crystal; symmetry; system; theory; remark; result
CdMnSe2; Cm; -; TASK; -; magnetic moment 0.00 μ_B/atom
Sc₄CPb₂; I4/mmm; -; GGA-PBEsol; without LO-TO splitting; top zone-centre optical mode 546 cm^-1
CsHgSbCl6; P312; -; GW (G₀W₀@HSE06); -; computed min. direct gap 4.926 eV
Fe6In2N; P4/mmm; -; PET-OMat-S (machine-learned potential); -; compression modulus 105 GPa
Al₂In₂P₃Sb; Cm; at the lattice parameters of Ga₂Al₂P₃Sb; r²SCAN; -; elastic Debye temperature θ_D 330.1 K
NbSn3S7Se; R3m; -; rSCAN; -; density of states within about 0.4 eV of the Fermi energy 0.312 states/eV per atom
Ni₄Ru₂WVSi₁₀; C2; -; GGA-PBEsol; -; average volume per atom 13.9 Å^3/atom
SnAg₅; Amm2; -; r²SCAN; -; ΔE_f 0.05 eV/atom
C₅H₄N₂O₃Te₂; P1̄; 2 GPa; r2SCAN+D3(BJ); -; average volume per atom 11.9 Å^3/atom
Pt₇Co; I4/mmm; biaxial ε_∥ = +1.6%, (001) plane; SOGGA; -; computed band-gap energy 0.00 eV
AlIn₇Sb₈; Pmm2; -1.5% [001] uniaxial strain; GGA-PBEsol; -; applied uniaxial stress (σ > 0 for tension) -1.313 GPa
NpOI; P4/nmm; -; HSE06+D3(BJ); -; largest atomic spin magnetic moment 3.387 Bohr magnetons